Computed values

When Mg4ZnHgAs4 (P3m1) (-4.5% strain applied along the [0001] axis) is calculated with DFT-HSE06, the energy at which optical absorption first reaches 10 per micrometre is 1.942 eV, the optical reflectance for 589 nm light is 38.03 %, the optical constant n at 589 nm is 4.097, the k (589 nm) is 0.685, the optical constant n at 193 nm is 1.356 and the k (193 nm) is 2.629. When CaBi2HfO6 (R3) (at 8 gigapascals) is calculated with DFT-HSE06, the energy at which optical absorption first reaches 10 per micrometre is 4.421 eV, the optical reflectance for 589 nm light is 14.50 %, the optical constant n at 589 nm is 2.230, the k (589 nm) is 0.000, the optical constant n at 193 nm is 2.824 and the k (193 nm) is 0.853.